According to DFT-PBEsol, a neutral Cr vacancy (next to 9 Cr and 5 V) in V3Cr5 in P4/mmm (32-atom cell, Cr-rich) has a formation energy of 3.5 eV. At the SOGGA level, a neutral Al vacancy (next to 3 As and 1 Sb) in GaAlAsSb in P3m1 (supercell size: 36 atoms, reference: pure elements) shows a formation energy of 2.6 eV. According to DFT-PBEsol, a neutral Fr interstitial in FrNiBr3 in P63/mmc (30-atom cell, from the pure elements) has a formation energy of 0.5 eV. At the rev-vdW-DF2 level, a neutral Y self-interstitial in YPt3P in Pm (supercell size: 30 atoms, reference: pure elements) (remark: doubtful: it includes the strain energy of another functional's geometry) shows a formation energy of 0.9 eV. According to DFT-HSE06, a neutral Hf interstitial in Sc14HfTi in Amm2 (32-atom cell, from the pure elements) (remark: doubtful: it includes the strain energy of another functional's geometry) has a formation energy of 1.8 eV. At the DFT (LDA) level, a neutral S vacancy in RbLaS2 in R-3m (supercell size: 28 atoms, reference: pure elements) (remark: doubtful: it includes the strain energy of another functional's geometry) shows a formation energy of 4.9 eV. According to DFT-r2SCAN, a neutral H interstitial defect in CaCu11Si in P-1 (supercell size: 26 atoms, reference: pure elements) has a formation energy of 0.0 eV. According to DFT-HSE06, a neutral Au-on-Zr antisite in Zr3RhNiAuZn3 in P3 (27-atom cell, from the pure elements) (remark: doubtful: it includes the strain energy of another functional's geometry) has a formation energy of 1.6 eV. At the DFT-r2SCAN level, a neutral Ti vacancy (next to 6 C) in Ti4C3O in R-3m (supercell size: 32 atoms, reference: pure elements) shows a formation energy of 7.0 eV. According to DFT-PBEsol, a neutral Hf vacancy (site 3 of 3) in Hf3ZrC2N2 in R3m (32-atom cell, from the pure elements) has a formation energy of 6.0 eV. At the DFT (LDA) level, a neutral Se vacancy (next to 1 Ag, 2 Na and 3 Y) in NaY2AgSe4 in P2/m (supercell size: 32 atoms, reference: pure elements) (remark: doubtful: it includes the strain energy of another functional's geometry) shows a formation energy of 3.1 eV. According to BEEF-vdW, neutral Ti on the Ta site in Ti2TaNbC4 in R-3m (supercell size: 32 atoms, reference: pure elements) (remark: doubtful: it includes the strain energy of another functional's geometry) has a formation energy of -0.5 eV. According to DFT-PBEsol, neutral C on the N site (site 1 of 3) in Ta2V2CN3 in P3m1 (supercell size: 32 atoms, reference: pure elements) has a formation energy of 2.0 eV. According to r2SCAN+D3(BJ), a neutral Al vacancy (site 4 of 4) in ScAlN2 in Pm (supercell size: 32 atoms, reference: pure elements) (remark: doubtful: it includes the strain energy of another functional's geometry) has a formation energy of 8.7 eV. According to PET-OMAD-S (machine-learned potential), a neutral Ta vacancy (next to 2 Mo and 6 W) in Ta6W5Mo in Immm (supercell size: 24 atoms, reference: pure elements) has a formation energy of 4.8 eV. At the WC level, a neutral Zn self-interstitial in Zn8SeTe7 in Cm (supercell size: 32 atoms, reference: pure elements) (remark: doubtful: it includes the strain energy of another functional's geometry) shows a formation energy of 1.6 eV.